Ti(0001) with 0.8 F per nm² on its terrace, etch step *Ti + *F → TiF(g) (the Ti is an adatom, and takes F from the terrace), 1.19 nm² cell
functional: r2SCAN+rVV10
remark: r2SCAN+rVV10's magnetism here may be an artefact
r(Ti-F) at the TS, bond formed: 2.32 angstrom
Ti–F separation at the saddle point (shortest of 3 bonds broken in the reaction): 2.10 angstrom
Ti–F separation at the saddle point (longest of 3 bonds broken in the reaction): 2.62 angstrom
lower bound on ν‡, the imaginary frequency at the saddle point: 114 1/cm

Cl-terminated rutile TiO2(110) with terminal and bridging chlorine coverages of 2.6 and 2.6 nm⁻², respectively, etch step *TiCl2 + *O + HF(g) + H2O(g) → *TiCl2-F + *O-H + H2O(g) (HF splitting its H-F bond over TiCl2 and O, with H2O as the proton's relay), Ti–O = 1.83/1.84/1.96/2.01 Å and Ti–Cl = 2.47/2.50 Å for one Ti of the site before the step, 1.15 nm² supercell
functional: r2SCAN+rVV10
remark: includes the strain of a crowded layer; sensitive to the slab's thickness; the saddle covers only a later part of the step
r(Ti-F) at the TS, bond formed: 2.04 angstrom
O-H distance at the transition state (a bond that the reaction forms, shorter of two): 0.98 Å
O-H distance at the transition state (a bond that the reaction forms, longer of two): 1.43 Å
F-H separation at the saddle point (bond broken in the reaction): 1.98 angstrom
O-H separation at the saddle point (bond broken in the reaction): 1.10 angstrom
lower bound on ν‡, the imaginary frequency at the saddle point: 154 1/cm

α-cristobalite SiO2(101) surface with 4.9 single silanols/nm², etch step (*O)3Ti(OH) + HF(g) → (*O)3TiF + H2O(g) (HF replacing OH; Ti in place of the reacting Si atom), A_cell = 1.63 nm²
functional: r2SCAN+rVV10
remark: the saddle covers only a later part of the step
Ti-F distance at the transition state (a bond that the reaction forms): 1.79 Å
O-H distance at the transition state (a bond that the reaction forms): 0.96 Å
scissile F–H bond length in the transition structure: 1.90 angstrom
scissile Ti–O bond length in the transition structure: 3.03 angstrom